Simulation summary

bare TiN(100), surface Ti atom (bonded to 5 N, and to Cl of the adsorbate; level with the adsorbate-free surface's top heavy atom; one of 5 alike) beside reacted WCl6 (split into Cl4W (on N and Ti) and 2 × Cl (on Ti)), coverage 0.86 per nm²; PBEsol ΔSCF on r2SCAN+rVV10 geometries (remark: its lab check passed, but had no case like this; other products may be lower); Ti 2p3/2 chemical shift referenced to the substrate's own Ti 2p3/2 line 0.22 eV
clean C54-TiSi₂(001), surface Ti atom (bonded to H and 8 Si; 0.1 Å below the adsorbate-free surface's top heavy atom) beside reacted AlHMe2 (split into C2H6Al (on Si and Ti) and H (on Si and Ti)), areal coverage of 0.64 per square nanometer; PBEsol ΔSCF on r2SCAN+rVV10 geometries (remark: its lab check passed, but had no case like this; the thin slab distorts; the surface is metastable, as it has a lower form; other products may be lower); Ti 2p3/2 chemical shift referenced to the substrate's own Ti 2p3/2 line 0.32 eV
bare (111)-oriented iridium surface, Ti atom (bonded to 4 Br, and to 4 Ir of the surface) of intact adsorbed TiBr4, areal coverage of 0.98 per square nanometer; RPBE ΔSCF on r2SCAN+rVV10 geometries (remark: not checked against measurements; less sure for a transition metal in a compound); Ti 2p3/2 BE shift from Ti with 4 bonded Br neighbors in TiBr₄ vapor (WF of the adsorbate-free surface added) -3.40 eV
F-covered anatase TiO₂(101) surface with 5.2 nm⁻² terminal and 5.2 nm⁻² bridging F, surface Ti atom (bonded to 2 F and 4 O, and to O of the adsorbate; 1.5 Å below the adsorbate-free surface's top heavy atom) beside intact adsorbed HCOOH, areal coverage of 0.86 per square nanometer; r2SCAN ΔSCF on r2SCAN+rVV10 geometries (remark: its lab check passed, but had no case like this; less sure for a transition metal in a compound); Ti 2p3/2 chemical shift referenced to the substrate's own Ti 2p3/2 line 0.74 eV; Ti 2p3/2 CLS in the initial-state approximation, relative to the substrate peak 0.48 eV; screening component of the substrate-referenced titanium 2p3/2 binding-energy shift 0.26 eV